Ca5Si2O8F2 (P21/c): calculated and measured properties

Density: measured: 2.92 g/cm³ (reinhardbraunsite (humite group), P2_1/b, synthetic F end member) | calculated: r²SCAN 2.92 g/cm³